{"compound": "SrPbSO6", "space_group": "P312", "system": "on the lattice of SrGeSO6", "method": "r2SCAN meta-GGA", "average nearest-neighbor distance [angstrom]": 1.780, "average nearest-neighbor distance at the 6-coordinate Pb site [angstrom]": 2.055}
{"compound": "BaMg", "space_group": "P4/mmm", "method": "DFT (PBEsol)", "cell volume per atom [Å^3/atom]": 39.2}
{"compound": "SnSi3", "space_group": "P-6m2", "method": "DFT (PBEsol)", "cell volume per atom [Å^3/atom]": 23.2}
{"compound": "KNaZr2O6", "space_group": "Cm", "method": "DFT (PBEsol)", "ε(0)": 14.5}
{"compound": "MgYCuP2", "space_group": "Cm", "method": "HSE06 hybrid DFT", "calculated bandgap energy [eV]": 0.88}
{"compound": "Ta3Te2", "space_group": "I4/mmm", "method": "vdW-DF-cx", "electronic DOS in a window of about ±0.4 eV centered on the Fermi energy [states/eV per atom]": 0.538}
{"compound": "GaAl4As4Sb", "space_group": "Imm2", "method": "DFT (PBEsol)", "v_L (polycrystal) [km/s]": 5.305, "v_t (polycrystal) [km/s]": 2.997, "elastic-constant Debye temperature T_D [K]": 344.0}
{"compound": "NbPdGe", "space_group": "I4/mmm", "method": "vdW-DF-cx", "calculated bandgap energy [eV]": 0.00}